gaseous AsH, name: arsenic monohydride / ωB97M-V without VV10//ωB97X-D3(BJ) (remark: not checked against measurements) / electronic contribution to the mean static polarizability 5.01 Å^3
gaseous SnCl2(OEt), name: dichloro(ethoxo)tin / ωB97M-V without VV10//ωB97X-D3(BJ) (remark: not checked against measurements) / electronic contribution to the mean static polarizability 15.0 Å^3
gaseous Ga(allyl)3, name: tris(allyl)gallium / ωB97M-V without VV10//ωB97X-D3(BJ) (remark: not checked against measurements) / electronic contribution to the mean static polarizability 21.6 Å^3
gaseous Mg(NH2)(NEtMe), name: amido(ethylmethylamido)magnesium / ωB97M-V without VV10//ωB97X-D3(BJ) (remark: not checked against measurements) / electronic contribution to the mean static polarizability 12.3 Å^3
gaseous GaCl, name: gallium monochloride / ωB97M-V without VV10//ωB97X-D3(BJ) (remark: not checked against measurements) / electronic contribution to the mean static polarizability 7.16 Å^3
gaseous GaMe2(hfac), name: (hexafluoroacetylacetonato)dimethylgallium / ωB97M-V without VV10//ωB97X-D3(BJ) (remark: not checked against measurements) / electronic contribution to the mean static polarizability 18.7 Å^3
gaseous Al(C5Me5)Me, name: methyl(pentamethylcyclopentadienyl)aluminium / ωB97M-V without VV10//ωB97X-D3(BJ) (remark: not checked against measurements) / electronic contribution to the mean static polarizability 25.6 Å^3
gaseous TaCl(OEt), name: chloro(ethoxo)tantalum / ωB97M-V without VV10//ωB97X-D3(BJ) (remark: not checked against measurements; a ground state's spin is unsure; spin-contaminated) / electronic contribution to the mean static polarizability 14.9 Å^3
gaseous PtCl(CO)2, name: dicarbonylchloroplatinum / ωB97M-V without VV10//ωB97X-D3(BJ) (remark: not checked against measurements) / electronic contribution to the mean static polarizability 12.0 Å^3
gaseous SiH2(PMe3), name: dihydrido(trimethylphosphine)silicon / ωB97M-V without VV10//ωB97X-D3(BJ) (remark: not checked against measurements) / electronic contribution to the mean static polarizability 15.8 Å^3
gaseous BCl2(PH3), name: dichloro(phosphine)boron / ωB97M-V without VV10//ωB97X-D3(BJ) (remark: not checked against measurements) / electronic contribution to the mean static polarizability 11.4 Å^3
gaseous BHMe, name: hydrido(methyl)boron / ωB97M-V without VV10//ωB97X-D3(BJ) (remark: not checked against measurements) / electronic contribution to the mean static polarizability 5.02 Å^3
gaseous ZnMe2(OMe2), name: (dimethyl ether)dimethylzinc / ωB97M-V without VV10//ωB97X-D3(BJ) (remark: not checked against measurements) / electronic contribution to the mean static polarizability 12.8 Å^3
gaseous WHF3, name: trifluorohydridotungsten / ωB97M-V without VV10//ωB97X-D3(BJ) (remark: not checked against measurements) / electronic contribution to the mean static polarizability 5.91 Å^3
gaseous InF3(OMe2), name: (dimethyl ether)trifluoroindium / ωB97M-V without VV10//ωB97X-D3(BJ) (remark: not checked against measurements) / electronic contribution to the mean static polarizability 9.15 Å^3
gaseous Al(tBu)3, name: tris(tert-butyl)aluminium / ωB97M-V without VV10//ωB97X-D3(BJ) (remark: not checked against measurements) / electronic contribution to the mean static polarizability 26.3 Å^3
gaseous ZnMe, name: methylzinc / ωB97M-V without VV10//ωB97X-D3(BJ) (remark: not checked against measurements) / electronic contribution to the mean static polarizability 8.33 Å^3
gaseous B(NMe2)2, name: bis(dimethylamido)boron / ωB97M-V without VV10//ωB97X-D3(BJ) (remark: not checked against measurements) / electronic contribution to the mean static polarizability 13.6 Å^3
gaseous MoCp(NH2), name: amido(cyclopentadienyl)molybdenum / ωB97M-V without VV10//ωB97X-D3(BJ) (remark: not checked against measurements) / electronic contribution to the mean static polarizability 15.4 Å^3
gaseous TiCl3(NC4H8), name: trichloro(pyrrolidino)titanium / ωB97M-V without VV10//ωB97X-D3(BJ) (remark: not checked against measurements) / electronic contribution to the mean static polarizability 20.1 Å^3
gaseous RuO3F2, name: difluorotrioxoruthenium / ωB97M-V without VV10//ωB97X-D3(BJ) (remark: not checked against measurements; spin-contaminated) / electronic contribution to the mean static polarizability 7.91 Å^3
gaseous TiF(NH3), name: amminefluorotitanium / ωB97M-V without VV10//ωB97X-D3(BJ) (remark: not checked against measurements; a ground state's spin is unsure) / electronic contribution to the mean static polarizability 16.2 Å^3
gaseous Mo(PF3), name: (trifluorophosphine)molybdenum / ωB97M-V without VV10//ωB97X-D3(BJ) (remark: not checked against measurements; a ground state's spin is unsure) / electronic contribution to the mean static polarizability 13.3 Å^3
gaseous SnH2(vinyl), name: dihydrido(vinyl)tin / ωB97M-V without VV10//ωB97X-D3(BJ) (remark: not checked against measurements) / electronic contribution to the mean static polarizability 10.7 Å^3